{"compound": "copper monoxide (CuO)", "space_group": "P4₂/mmc", "method": "r2SCAN+U", "energy of the lowest non-altermagnetic order relative to the lowest altermagnetic order [meV per magnetic atom]": -5.2}
{"compound": "Ni₂O₇Pb₂(110) surface", "space_group": "Fd3̄m", "method": "DFT (r2SCAN)", "surface energy σ [J m⁻²]": 0.7}
{"compound": "Au₄S₃Sr", "space_group": "P2/m", "method": "DFT (r2SCAN)", "average volume per atom [Å³/atom]": 24}
{"compound": "B₂CS₂Si", "space_group": "R3m", "method": "diffusion Monte Carlo on cohesion (with LDA's fixed nodes)", "cohesive energy E_coh from diffusion quantum Monte Carlo [eV per atom]": 5.46}